Computed values

* MAB phase Mn₂AlB₂, (111) surface plane: DFT (r2SCAN) γ_surf 2.07 J/m2
* Y4Co4Ga [C2/m]: r2SCAN+DMFT at 600 K with a fixed double counting, paramagnetic, with an assumed rate for phonons (remark: with mostly assumed scattering) dc resistivity ρ at T = 600 K (DMFT) 97 micro-ohm cm, thermopower at 600 K from DMFT -21.4 μV K⁻¹
* BaCdAsF [P4/nmm, #129], temperature: 300, mass of: Cd, mass: 65.4: Boltzmann equation in the hybrid HSE06, with Cd's mass set to 65.4 off-diagonal share of the phonon thermal conductivity at 300 K in an HSE06 BTE calculation with the mass of one atomic species changed 4.09 %, Γ_4ph/Γ_total of heat-carrying modes (300 K, BTE, HSE06, modified mass for one element) 7.5 %, phonon mean free path at 50% cumulative lattice thermal conductivity at 300 K (BTE, HSE06, one element's mass changed) 23.1 nm, HSE06 phonon BTE thermal conductivity in the a direction at 300 K with a modified mass for one atomic species 3.43 W m⁻¹ K⁻¹, lattice thermal conductivity along the b axis at 300 K from the Boltzmann transport equation in HSE06 with the atomic mass of one element changed 3.43 W m⁻¹ K⁻¹, c-axis κL at 300 K (HSE06, phonon BTE, one element's mass modified) 2.07 W m⁻¹ K⁻¹
* Pb₃Sb₈ [R3̄m, #166], element: Sb: r2SCAN+rVV10 span of antimony-121 isomer shifts δ over all sites 2.21 mm/s, nuclear quadrupole coupling constant (NQCC) of ¹²¹Sb 4.29 mm/s
* Ca₃In₄Sn [I4/mcm, #140]: r2SCAN+rVV10 E_f -0.46 eV per atom
* KLiZn3O4 [Cm], temperature: 300: Boltzmann equation in the hybrid HSE06 HSE06-BTE ⟨κl⟩ at 300 K 3.86 W m⁻¹ K⁻¹, lattice thermal conductivity along the least conductive direction at 300 K (BTE, HSE06) 2.71 W m⁻¹ K⁻¹, ratio of κL along the most conductive direction to that along the least conductive at 300 K (Boltzmann transport, HSE06) 1.91, average phonon linewidth-to-frequency ratio at 300 K from the Boltzmann transport equation with HSE06 3.10 %, HSE06 BTE fraction of phonon thermal conductivity arising from intermode tunneling at 300 K 7.72 %
* RbTlGeS₃ [C2/m, #12]: r2SCAN+rVV10 vertical energy gap from the conduction band edge to the next band up 1.36 eV, minimum splitting between the top two valence bands near the VBM 0.18 eV, mh* along the lightest direction 0.60 m₀, hole effective mass in the heaviest direction 4.15 m₀, energy separation between the VBM and the opposite-spin valence band edge 0.00 eV, separation ΔE between the top valence band and the next lower band at the hole band edge 0.41 eV
* Na₃CrF₆ [P2₁/c, #14]: r2SCAN+U density 3.21 g/cm3, energy above the convex hull of competing phases -40 meV/atom
* Li₃Zn₂SbO₆ [C2/m, #12]: Boltzmann equation in r2SCAN mean relative spectral width of the phonon modes at 300 K from Boltzmann transport theory at the r²SCAN level 12.76 %
* MgHg₂S₃ [Imm2, #44], temperature: 600, bands: hse06, carriers: electrons, doping: 19: strained cells' levels (r2SCAN, without spin-orbit coupling) electron deformation potential 3.6 eV
* BiInSeS₂ [P2₁/m, #11]: vdW-DF-cx volume 26.0 A^3/atom
* Sc₉Al₃N₂ [P3̄m1, #164]: r2SCAN, from the optical spectrum Drude plasma frequency 2.20 eV
* AgMgGaSe₃ [Cm, #8]: G0W0@r2SCAN, with spin-orbit coupling where it matters, at 300 K valence-band density of states mass from G₀W₀ 2.18 m₀
* LaTi₂O₅ [Pmmn, #59]: DFT (r2SCAN) E_f -3.44 eV per atom
* MgNi3B [Pm-3m]: DFT (PBEsol) E_f -0.27 eV per atom
* Mg₁₄AgIn [P4/mmm, #123]: DFT (r2SCAN) E_f -0.03 eV per atom